Calculated properties

triclinic TlSnCl3 (space group P-1, no. 2), Ga dopant on a Sn site (Ga(Sn)), substitution level 1/6 by HSE06 hybrid DFT (remark: doubtful) -> computed largest eigenvalue gap in the neighborhood of the Fermi level 1.378 eV
Cd3Zn4Te7 (space group R3m), Ga substituting for Zn (site 4 of 4), 8.33% Ga by TM -> computed energy separation between the highest filled and lowest empty states 0.000 eV
cubic CaLa3Se4 (space group Pm-3m, no. 221), neutral Xe at an interstitial site (Xe(i)), periodic cell with 32 atoms by r²SCAN+D3(BJ)-ATM -> average DOS within approximately ±0.4 eV of the Fermi level 0.475 states/eV per atom
cubic ordered Ba0.75Ca0.25O (space group Pm-3m, no. 221) by SevenNet-0 (machine-learned potential) -> modulus of rigidity (Hill average) 34.04 GPa, E_Hill 87.87 GPa, stiffness matrix element C11 115.8 GPa, stiffness matrix element C12 47.04 GPa, stiffness matrix element C44 33.81 GPa, Poisson's ratio νH in the Hill approximation 0.291